Formula & Case & Theory & Remark & Binding energy E$_{b}$ of the titanium 2p3/2 level with respect to the vacuum level of the surface without adsorbates (calibrated to one measured line) [eV] \\
\hline
bare r-TiO$_{2}$(110) (rutile phase) & surface Ti atom (bonded to 5 O, and to S of the adsorbate; 1.0 Å below the adsorbate-free surface's top heavy atom) beside the adsorbed product of the step H2S → SH* + H* (H2S dissociates at a bond to H), coverage 0.87 per nm² & PBEsol ΔSCF on r2SCAN+rVV10 geometries & its lab check passed, but had no case like this; its calibration, in a metal, may not carry over; the product may have lower forms; less sure for a transition metal in a compound & 463.23 \\